DFT results

## trigonal Sn₃Co₂ in P3̄m1
SevenNet-0 (machine-learned potential) results
ΔE_f: 0.0 eV atom⁻¹

## trigonal ScLuTe₂ in P3̄m1
rMS-RPBEl results
remark: doubtful: the cell isn't fully relaxed
ΔE_f: -1.2 eV atom⁻¹

## cubic In₂Co in Fm3̄m
RPA@r2SCAN results
ΔE_f: 0.1 eV atom⁻¹

## trigonal Ag₃PrSb₂ in P3̄m1
r2SCAN meta-GGA results
ΔE_f: -0.5 eV atom⁻¹

## AgCo5Al6 in Cmmm
DFT (PBEsol) results
ΔE_f: -0.5 eV atom⁻¹

## trigonal PtZrSe₂Te₂ in P3̄m1
r2SCAN+rVV10 results
ΔE_f: -0.7 eV atom⁻¹

## rhombohedral Tl₃Zn₃Ag₂ in R32
r2SCAN+SOC results
ΔE_f: 0.2 eV atom⁻¹

## tetragonal Ba₂Cs₂AsSb in P4mm
HSE06 hybrid DFT results
remark: doubtful: it includes the strain energy of another functional's geometry
ΔE_f: -0.9 eV atom⁻¹

## monoclinic InB₂NAsP in Pm
DFT (PBEsol) results
ΔE_f: -0.2 eV atom⁻¹

## tetragonal NiV in I4₁/amd
DFT (PBEsol) results
ΔE_f: -0.1 eV atom⁻¹

## YGaO3 in Pm-3m
BEEF-vdW results
ΔE_f: -2.5 eV atom⁻¹

## InCoS2 in P63/mmc
DFT-LDA results
remark: doubtful: it includes the strain energy of another functional's geometry
ΔE_f: -0.5 eV atom⁻¹